We ran r2SCAN on an O atom (bonded to 2 In, 1 Ga and 1 Zn; 2.96 Å from the defect) at an O vacancy (charge +2; the missing O was bonded to 1 In, 1 Ga and 2 Zn; nearest metals Zn at 2.1 Å, Zn at 2.2 Å, Ga at 2.2 Å, In at 2.3 Å and Ga at 2.9 Å) in a-InGaZnO4 obtained at a quenching rate of 3 K ps⁻¹ (remark: not checked against measurements; a learned potential made the glass; without the cell's charged background, about 0.2 eV higher per unit of positive charge; with the core hole its sign may differ) and found that its initial-state O 1s core-level shift (CLS) from the mean O binding energy in the defect-free film is 0.22 eV and its O 1s binding energy shift in the initial-state approximation, relative to the same atom without the defect is 0.08 eV.